Crystal & Space group & Method & Result \\
\hline
Pt2AuAg3 & P-3m1 & EAM (force field) & elastic stiffness coefficient c$_{44}$ 31.22 GPa; Poisson's ratio from the Hill-averaged bulk and shear moduli 0.371; longitudinal wave velocity of the polycrystalline aggregate 3.602 km s⁻¹; transverse wave speed c$_{T}$ in a polycrystalline solid 1.632 km s⁻¹; Debye temperature Θ$_{D}$ from the average sound velocity 217.8 K \\
CdK$_{2}$P$_{2}$Rb$_{2}$ & No. 166 & MACE-MPA-0 (machine-learned potential) & elastic stiffness coefficient c$_{44}$ 4.54 GPa; Poisson's ratio from the Hill-averaged bulk and shear moduli 0.313; longitudinal wave velocity of the polycrystalline aggregate 2.900 km s⁻¹; transverse wave speed c$_{T}$ in a polycrystalline solid 1.514 km s⁻¹; Debye temperature Θ$_{D}$ from the average sound velocity 149.0 K \\
Ba$_{2}$Cl$_{6}$Sr & No. 189 & PET-OMat-S (machine-learned potential) & elastic stiffness coefficient c$_{44}$ 16.56 GPa; Poisson's ratio from the Hill-averaged bulk and shear moduli 0.314 \\
SrPt2Ge & P63/mmc & MACE-MPA-0 (machine-learned potential) & elastic stiffness coefficient c$_{44}$ 26.05 GPa; Poisson's ratio from the Hill-averaged bulk and shear moduli 0.310; longitudinal wave velocity of the polycrystalline aggregate 3.498 km s⁻¹; transverse wave speed c$_{T}$ in a polycrystalline solid 1.835 km s⁻¹; Debye temperature Θ$_{D}$ from the average sound velocity 217.4 K \\
AlC$_{2}$STi$_{4}$ & No. 187 & PET-MAD-S 1.6 (machine-learned potential) & elastic stiffness coefficient c$_{44}$ 135.7 GPa; Poisson's ratio from the Hill-averaged bulk and shear moduli 0.179; longitudinal wave velocity of the polycrystalline aggregate 8.476 km s⁻¹; transverse wave speed c$_{T}$ in a polycrystalline solid 5.300 km s⁻¹; Debye temperature Θ$_{D}$ from the average sound velocity 735.5 K \\
LaNi$_{3}$Pt$_{2}$ & No. 191 & PET-OMat-S (machine-learned potential) & elastic stiffness coefficient c$_{44}$ 64.36 GPa; Poisson's ratio from the Hill-averaged bulk and shear moduli 0.314; longitudinal wave velocity of the polycrystalline aggregate 4.374 km s⁻¹; transverse wave speed c$_{T}$ in a polycrystalline solid 2.277 km s⁻¹; Debye temperature Θ$_{D}$ from the average sound velocity 298.6 K \\
AgS$_{2}$Sc & No. 156 & PBEsol & elastic stiffness coefficient c$_{44}$ 13.87 GPa; Poisson's ratio from the Hill-averaged bulk and shear moduli 0.376; longitudinal wave velocity of the polycrystalline aggregate 4.924 km s⁻¹; transverse wave speed c$_{T}$ in a polycrystalline solid 2.197 km s⁻¹; Debye temperature Θ$_{D}$ from the average sound velocity 271.6 K \\
CeO$_{6}$Ti$_{2}$ & No. 162 & MACE-MPA-0 (machine-learned potential) & elastic stiffness coefficient c$_{44}$ 48.78 GPa; Poisson's ratio from the Hill-averaged bulk and shear moduli 0.333; longitudinal wave velocity of the polycrystalline aggregate 6.867 km s⁻¹; transverse wave speed c$_{T}$ in a polycrystalline solid 3.439 km s⁻¹; Debye temperature Θ$_{D}$ from the average sound velocity 496.4 K \\
Al$_{3}$GaN$_{4}$ & No. 121 & PBEsol & elastic stiffness coefficient c$_{44}$ 171.9 GPa; Poisson's ratio from the Hill-averaged bulk and shear moduli 0.256; empirically estimated Vickers hardness 17.46 GPa; longitudinal wave velocity of the polycrystalline aggregate 9.374 km s⁻¹; transverse wave speed c$_{T}$ in a polycrystalline solid 5.370 km s⁻¹; Debye temperature Θ$_{D}$ from the average sound velocity 806.1 K \\
Ag$_{3}$CoCu$_{2}$ & No. 156 & EAM (force field) & elastic stiffness coefficient c$_{44}$ 34.24 GPa; Poisson's ratio from the Hill-averaged bulk and shear moduli 0.358; longitudinal wave velocity of the polycrystalline aggregate 4.242 km s⁻¹; transverse wave speed c$_{T}$ in a polycrystalline solid 1.996 km s⁻¹; Debye temperature Θ$_{D}$ from the average sound velocity 273.1 K \\
Cs2SrMnBr6 & P-3m1 & PET-OMat-S (machine-learned potential) & elastic stiffness coefficient c$_{44}$ 1.92 GPa; Poisson's ratio from the Hill-averaged bulk and shear moduli 0.301; longitudinal wave velocity of the polycrystalline aggregate 1.847 km s⁻¹; transverse wave speed c$_{T}$ in a polycrystalline solid 0.985 km s⁻¹; Debye temperature Θ$_{D}$ from the average sound velocity 94.98 K \\
BaCaInZn & No. 216 & PBEsol & elastic stiffness coefficient c$_{44}$ 23.23 GPa; Poisson's ratio from the Hill-averaged bulk and shear moduli 0.272; longitudinal wave velocity of the polycrystalline aggregate 3.281 km s⁻¹; transverse wave speed c$_{T}$ in a polycrystalline solid 1.836 km s⁻¹; Debye temperature Θ$_{D}$ from the average sound velocity 195.3 K \\